Computed values

Calculations on CuHfRuSc [No. 216] with r²SCAN yield an E_form of -0.48 eV/atom.
Calculations on BaP2Zr [No. 166] with OFR2 yield an E_form of -1.29 eV/atom.